compound; theory; remark; harmonic free energy of adsorption at 10 Pa and 200 °C [eV]; harmonic free energy of adsorption at 10 Pa and 300 °C [eV]; harmonic free energy of adsorption at 10 Pa and 400 °C [eV]
Al(CH3CH(CH2)CH3)2(EtCp) adsorbed on Al-terminated Ni2Al3(10-11); rev-vdW-DF2; "this method missed its lab check on binding energies; an adsorbate's ring lies on the surface, and has nearly left its metal"; -0.64; -0.31; 0.01
HCN(ads) on Ir(100); RPBE//rev-vdW-DF2; the same calculation in rev-vdW-DF2 missed its lab check on binding energies; -0.21; 0.05; 0.31